MgSnP<sub>2</sub> (I-42d, tetragonal), temperature: 900, bands: hse06, doping: 20 by Boltzmann transport with scattering in proportion to the density of states (r2SCAN's bands fitted to HSE06's, with spin-orbit coupling) → Seebeck coefficient with 10²⁰ electrons per cm³ at 900 K, with scattering in proportion to the density of states -41 μV/K, Seebeck coefficient with 10²⁰ holes per cm³ at 900 K, with scattering in proportion to the density of states 224 μV/K
InSbSe<sub>4</sub> (P2/m, monoclinic), temperature: 900, bands: hse06, doping: 20 by Boltzmann transport with scattering in proportion to the density of states (r2SCAN's bands fitted to HSE06's, with spin-orbit coupling) → Seebeck coefficient with 10²⁰ electrons per cm³ at 900 K, with scattering in proportion to the density of states -120 μV/K, Seebeck coefficient with 10²⁰ holes per cm³ at 900 K, with scattering in proportion to the density of states -87 μV/K
CdBe<sub>2</sub>Se<sub>3</sub> (Fdd2, orthorhombic), temperature: 900, bands: hse06, doping: 20 by Boltzmann transport with scattering in proportion to the density of states (r2SCAN's bands fitted to HSE06's, with spin-orbit coupling) → Seebeck coefficient with 10²⁰ electrons per cm³ at 900 K, with scattering in proportion to the density of states -105 μV/K, Seebeck coefficient with 10²⁰ holes per cm³ at 900 K, with scattering in proportion to the density of states 176 μV/K